Computed values

crystal  space group  theory  result  measured
protactinium platinum germanide (PaPtGe)  Imm2, no. 44  r²SCAN  magnetic moment per atom 0.0 Bohr magnetons per atom  -
LiZnVO4  Cmcm  r²SCAN  crystallographic density D$_x$ 3.96 g cm⁻³; energy relative to competing phases 87 meV per atom; cohesive energy per atom 4.96 eV/atom  LiZnVO4 (spinel, Fd-3m): density = 4.34 g/cm³ (high-pressure spinel form, X-ray density)
lithium beryllium tin sulfide (Li$_2$BeSnS$_4$)  I$\bar{4}$, no. 82  r²SCAN  formation energy per atom -1.1 eV/atom  -
SrAcCuH6  C2  r²SCANh  formation energy per atom -0.4 eV/atom  -